DFT results

* Ba₂SeH₂ (P3̄m1): DFT-HSE06 elastic Debye temperature 233.6 K
* Mg₂Zn₃S₄Se (R3m): DFT-PBEsol energy of formation -1.0 eV/atom
* BaPbSe₂ (P6₃/mmc): DFT-PBEsol (remark: doubtful) static permittivity 26
* Li₂BaTiO₄ (I4̄2m), +1.5% strain along [001], no Poisson relaxation: DFT-r2SCAN mean distance to the nearest neighbour 1.998 Å, shortest distance from O to its first shell of neighbours 1.828 Å, longest distance from O to its first shell of neighbours 1.828 Å
* Zn₆S₃Se₂Te (R3m): DFT-PBEsol shear modulus (Hill average) 29.93 GPa, Young's modulus (Hill average) 78.15 GPa, elastic constant C11 110.1 GPa, elastic constant C12 49.01 GPa, elastic constant C13 39.55 GPa
* ZrPd₂Zn (P6₃/mmc): DFT-PBEsol (remark: without LO-TO splitting) top optical phonon 225 cm-1
* Ni₄MnGe₃ (Im3̄m): DFT-HSE06 (remark: not the ground state) density of states within about 0.2 eV of the Fermi level 0.243 states/eV per atom, spin polarisation near the Fermi level -3.01 %, largest spin moment on one atom 4.209 μB
* Sr2SnBi2 (Cmc21): DFT-r2SCAN energy of formation -0.8 eV/atom
* Sr₃Sc₂O₅Te (P4/mmm): r2SCAN+D3(BJ)-ATM calculated smallest direct gap 2.960 eV
* BaSrMg₄Au₂Ag₂ (Amm2): DFT-PBEsol energy of formation -0.4 eV/atom
* BePb2SSe2 (P-3m1): PET-OMAD-S (machine-learned potential) energy of formation -0.4 eV/atom
* BaZnCd (C2/m): PET-OMat-S (machine-learned potential) volume 30 Å³/atom
* pyrite-type SnO2 (Pa-3), +0.75% shear strain between [110] and [001]: PET-MAD-S 1.6 (machine-learned potential) (remark: without LO-TO splitting) top optical phonon 662 cm-1; vs experiment: unstrained SnO2 (rutile, P42/mnm): highest zone-centre phonon = 782 cm⁻¹ (single crystal, B2g)
* MnS₂ (R3̄m), (0001) plane strained biaxially by +3.6%: N12 net moment 1.0 μB/atom
* HfFe₅ (F4̄3m), at a pressure of 5 GPa: DFT-r2SCAN net moment 1.9 μB/atom
* HfZr2N (C2), +0.5% uniaxial strain along [100]: DFT-r2SCAN longest distance from Hf to its first shell of neighbours 2.242 Å, mean transverse strain -0.148 %